Simulation summary

diamond cubic Si in Fd-3m, Al on Si's site next to Pt on Si's site, charge 0, spin 1/2, about C1 symmetry, nucleus: Si with 4 Si at 2.35 to 2.36 Å, 3.78 Å from the atom with the most spin / DD-PBE0 on HSE06 geometries / net spin on the atom (in its Voronoi cell) 0.025 electrons
alpha-quartz silica in P3₂21, #154, F–vacancy defect pair (F_O–Vac_Si), charge 0, spin 1/2, about C1 symmetry, nucleus: Si with 4 O at 1.61 to 1.65 Å, 1.65 Å from the atom with the most spin / PBEsol on HSE06 geometries / net spin on the atom (in its Voronoi cell) -0.003 electrons
HfO2 in Pca21, vacancy of O, charge +1, spin 1/2, on the O site with 3 Hf at a mean 2.10 Å, about C1 symmetry, nucleus: Hf with 6 O at 2.10 to 2.20 Å, with the most spin / r2SCAN on HSE06 geometries (remark: the electron may be partly the host's own) / net spin on the atom (in its Voronoi cell) 0.254 electrons
ordered Hf₀.₅Zr₀.₅O₂ in Pc, #7, substitutional La on the Zr site, polar orthorhombic phase, Hf and Zr in alternate (001) planes, charge +2, spin 3/2, about C1 symmetry, nucleus: Hf with 7 O at 2.02 to 2.32 Å, 5.11 Å from the atom with the most spin / r2SCAN on HSE06 geometries (remark: a lower, rearranged state exists; the ground state is unsure; the defect's images may have set the spin's place) / net spin on the atom (in its Voronoi cell) -0.011 electrons
beta-Si3N4 in P63/m, Si on N's site, charge 0, spin 1/2, on the N site with 3 Si at a mean 1.73 Å, about C3h symmetry, nucleus: Si with 3 Si at 2.12 Å, part of the defect and with the most spin / HSE (remark: this charge is never the stable one) / net spin on the atom (in its Voronoi cell) 0.564 electrons / net s spin on the atom (in its PAW sphere) 0.013 electrons / net p spin on the atom (in its PAW sphere) 0.245 electrons / net d spin on the atom (in its PAW sphere) -0.003 electrons
4H-SiC in P63mc, vacancy of C next to a vacancy of C, 4H polytype, charge -1, spin 1/2, on the quasi-cubic site of C and the quasi-cubic site of C, about C1 symmetry, nucleus: Si with 2 C at 2.14 to 2.16 Å and 3 Si at 2.33 to 2.45 Å, 3.91 Å from the atom with the most spin / DD-PBE0 on HSE06 geometries / net spin on the atom (in its Voronoi cell) 0.025 electrons
zinc-blende indium phosphide in F4̄3m, #216, indium–phosphorus divacancy (Vac_In–Vac_P), charge -1, spin 1/2, about C3v symmetry, nucleus: In with 3 P at 2.53 to 2.54 Å, with the most spin, mean of 3 alike / HSE (remark: this charge is never the stable one) / net spin on the atom (in its Voronoi cell) 0.207 electrons / net s spin on the atom (in its PAW sphere) 0.017 electrons / net p spin on the atom (in its PAW sphere) 0.091 electrons / net d spin on the atom (in its PAW sphere) 0.004 electrons
hafnium silicate (HfSiO₄) in I4₁/amd, #141, substitutional B on the Si site, charge +1, spin 1, about C2v symmetry, nucleus: Hf with 8 O at 2.05 to 2.32 Å, 2.32 Å from the atom with the most spin, mean of 2 alike / r2SCAN on HSE06 geometries (remark: a lower, rearranged state exists) / net spin on the atom (in its Voronoi cell) -0.008 electrons